When the (11-20) surface of Be2Hf (P6/mmm) (11.3 Å film) is calculated with r²SCAN, the average nearest-neighbor distance ⟨dNN⟩ is 2.325 Å, the vertical distance between the film's topmost and bottommost nuclei is 9.353 Å and the shortest interatomic contact is 2.154 Å.
We ran HSE on the RuPS (100) surface (P2_1/c, #14) (16.0 Å film) and found that its average nearest-neighbor distance ⟨dNN⟩ is 2.220 Å, its vertical distance between the film's topmost and bottommost nuclei is 14.00 Å and its shortest interatomic contact is 2.178 Å.
When the intermetallic MnCu2In (110) surface (Fm-3m, #225) (6.5 Å film) is calculated with r²SCAN, the average nearest-neighbor distance ⟨dNN⟩ is 2.637 Å, the vertical distance between the film's topmost and bottommost nuclei is 4.840 Å and the shortest interatomic contact is 2.595 Å.
When the (110) surface of Mg4NbRh5 (P4/mmm) (8.8 Å film) is calculated with r²SCAN, the average nearest-neighbor distance ⟨dNN⟩ is 2.616 Å, the vertical distance between the film's topmost and bottommost nuclei is 6.966 Å and the shortest interatomic contact is 2.507 Å.